Computed values

With r2SCAN meta-GGA, we obtain for B2 CoAl a CIE 1976 a,b chroma of 9, a CIE L* of 75.8, an a* value of -1, a CIELAB b* of 9, a lowest principal plasma energy of 3.94 eV and a second-largest principal plasma energy ħω_p as a fraction of the largest of 0.83.
Calculations on Mn3AlC (space group #221) with r2SCAN meta-GGA yield a CIE 1976 a,b chroma of 4, a CIE L* of 74.9, an a* value of 1, a CIELAB b* of 4, a lowest principal plasma energy of 2.10 eV and a second-largest principal plasma energy ħω_p as a fraction of the largest of 0.81.
With r2SCAN meta-GGA, we obtain for Ni3In (space group P63/mmc) a CIE 1976 a,b chroma of 6, a CIE L* of 83, an a* value of 0.00, a CIELAB b* of 6, a lowest principal plasma energy of 1.94 eV and a second-largest principal plasma energy ħω_p as a fraction of the largest of 0.63.
With r2SCAN meta-GGA, we obtain for beta-Ti3Au (space group #223) a CIE 1976 a,b chroma of 12, a CIE L* of 84, an a* value of 1, a CIELAB b* of 12, a lowest principal plasma energy of 2.51 eV and a second-largest principal plasma energy ħω_p as a fraction of the largest of 1.
Calculations on Cr2AlC MAX phase (space group #194) with r2SCAN meta-GGA yield a CIE 1976 a,b chroma of 2, a CIE L* of 73, an a* value of 1, a CIELAB b* of 2, a lowest principal plasma energy of 1.47 eV and a second-largest principal plasma energy ħω_p as a fraction of the largest of 0.91.
With r2SCAN meta-GGA, we obtain for Hf2CoIn (space group #225) a CIE 1976 a,b chroma of 7, a CIE L* of 81, an a* value of -4, a CIELAB b* of 6, a solar absorptance of a flat surface of 47 % and a light transmittance τv of a layer of thickness 10 nm under daylight illumination of 15 %.
Calculations on TaNb2VTe8 (space group #164) with r2SCAN meta-GGA yield a CIE 1976 a,b chroma of 6, a CIE L* of 66, an a* value of 3, a CIELAB b* of 5, a lowest principal plasma energy of 0.53 eV and a second-largest principal plasma energy ħω_p as a fraction of the largest of 0.98.
With r2SCAN meta-GGA, we obtain for MnAl2Si (space group #194) a CIE 1976 a,b chroma of 5, a CIE L* of 68, an a* value of 2, a CIELAB b* of -4.4, a lowest principal plasma energy of 1.90 eV and a second-largest principal plasma energy ħω_p as a fraction of the largest of 0.75.
Calculations on MnGe2Te4 (space group R-3m) with r2SCAN meta-GGA yield a CIE 1976 a,b chroma of 3, a CIE L* of 71.4, an a* value of -1, a CIELAB b* of -2, a lowest principal plasma energy of 0.84 eV and a second-largest principal plasma energy ħω_p as a fraction of the largest of 0.69.
Calculations on Co3In2S2 (space group R-3m) with r2SCAN meta-GGA yield a CIE 1976 a,b chroma of 5, a CIE L* of 73, an a* value of 2, a CIELAB b* of 5, a solar absorptance of a flat surface of 53 % and a light transmittance τv of a layer of thickness 10 nm under daylight illumination of 32 %.
Calculations on TaV4Sb4 (space group I4/m) with r2SCAN+rVV10 yield a CIE 1976 a,b chroma of 2, a CIE L* of 76, an a* value of 0.00, a CIELAB b* of 2, a lowest principal plasma energy of 0.92 eV and a second-largest principal plasma energy ħω_p as a fraction of the largest of 0.59.
With r2SCAN meta-GGA, we obtain for antiperovskite Ti3TlN a CIE 1976 a,b chroma of 5, a CIE L* of 77, an a* value of -4, a CIELAB b* of -2, a lowest principal plasma energy of 0.88 eV and a second-largest principal plasma energy ħω_p as a fraction of the largest of 1.
With r2SCAN+rVV10, we obtain for Sc2CoCuSn2 (space group #156) a CIE 1976 a,b chroma of 3, a CIE L* of 75, an a* value of 0.00, a CIELAB b* of 3, a lowest principal plasma energy of 1.73 eV and a second-largest principal plasma energy ħω_p as a fraction of the largest of 0.92.
Calculations on Y5Co2Au (space group #140) with r2SCAN meta-GGA yield a CIE 1976 a,b chroma of 1, a CIE L* of 78, an a* value of 1, a CIELAB b* of 0.0, a lowest principal plasma energy of 1.27 eV and a second-largest principal plasma energy ħω_p as a fraction of the largest of 0.89.
With r2SCAN meta-GGA, we obtain for antiperovskite Mn3RhN (space group Pm-3m) a CIE 1976 a,b chroma of 0.0, a CIE L* of 77, an a* value of 0.00, a CIELAB b* of 0.0, a lowest principal plasma energy of 3.34 eV and a second-largest principal plasma energy ħω_p as a fraction of the largest of 1.
With r2SCAN meta-GGA, we obtain for VTe2 (space group P-3m1) a CIE 1976 a,b chroma of 6, a CIE L* of 69, an a* value of 4, a CIELAB b* of 4, a lowest principal plasma energy of 1.67 eV and a second-largest principal plasma energy ħω_p as a fraction of the largest of 0.72.